First-principles data

CsScW2O8 (space group P-3m1); r2SCAN; formation energy -2.7 eV atom⁻¹
MgNi8In3N2 (space group P2/m); revTPSS; total magnetic moment per atom 0.0 Bohr magnetons per atom